Simulation summary

Crystal  Space group  System  Theory  Result
Al<sub>4</sub>NP<sub>2</sub>As  Pmm2  neutral V<sub>N</sub> center, 32-atom supercell  DFT-r2SCAN  average outward relaxation of the first-neighbor shell around the defect 0.135 angstrom; max. displacement of host atoms 0.230 angstrom
In<sub>3</sub>PAs<sub>2</sub>  Imm2  -  DFT-r2SCAN  heat of formation -0.38 eV atom⁻¹
rocksalt scandium monoselenide  -  Mo<sub>Sc</sub> center, 1 in every 16 substituted  rev-vdW-DF2  density of states N(E) averaged over approximately E<sub>F</sub> ± 0.4 eV 0.627 states/eV per atom
Y5Ru2Ga  Fmmm  Ge substituting for Ga, 1 in 4  DFT-r2SCAN  substitution energy E<sub>sub</sub> -0.54 eV
SrCo<sub>2</sub>Ga<sub>2</sub>  I4/mmm  (1 0 0) face, 6.2 Å thin film  HISS  work function 3.57 eV
Sc<sub>4</sub>Te<sub>4</sub>Se  C2/m  I<sub>Te</sub> center (5-fold site), 1 in every 12 substituted  DFT-PBEsol  substitution energy E<sub>sub</sub> 0.28 eV
calcium triphosphide (CaP<sub>3</sub>)  -  (110)-oriented slab, t ≈ 11 Å, outermost P atoms replaced with Sb  DFT-HSE06  density of states N(E) averaged over approximately E<sub>F</sub> ± 0.2 eV 0.378 states/eV per atom
Ca2Pd3Ag  R-3m  -  DFT (LDA)  density of states N(E) averaged over approximately E<sub>F</sub> ± 0.4 eV 0.429 states/eV per atom
Cd<sub>8</sub>La<sub>2</sub>LiZn  Pmm2  -  PET-OMAD-S (machine-learned potential)  Θ<sub>D</sub> (elastic) 190.8 K
CoSeBr  Pmmn  -  DFT-HSE06  magnetic moment per atom 0.00 Bohr magnetons per atom
Hf<sub>5</sub>TiZr<sub>2</sub>O<sub>2</sub>  I4/mmm  -  DFT-r2SCAN  heat of formation -1.14 eV atom⁻¹
Li<sub>2</sub>Si<sub>3</sub>GeAs<sub>6</sub>  P1  -  DFT-r2SCAN  heat of formation -0.25 eV atom⁻¹